First-principles data

Within PBEsol ΔSCF on r2SCAN geometries, a vacant Sc site in cubic O$_3$Sc$_2$ (Ia-3) (charge -3, on the Sc site with 6 O at 2.12 Å, atom: Sc with 6 O at 1.99 to 2.23 Å, 3.2 Å from the defect) (remark: such values missed their lab check, which had only other elements) is found to have a Sc 2p binding energy shift with respect to the corresponding site in the pristine bulk of -0.94 eV and a Sc 2p core-level binding energy shift relative to the average over Sc sites in the perfect crystal of -0.97 eV.